Calculated properties

With PET-OMat-S+D3(BJ) (machine-learned potential), we obtain for BaV2O6 (Pbam) (remark: doubtful: it relaxed to a cell whose proportions differ from the given one's by over 8%; without LO-TO splitting) a highest-frequency Γ mode without LO–TO splitting of 911 cm⁻¹.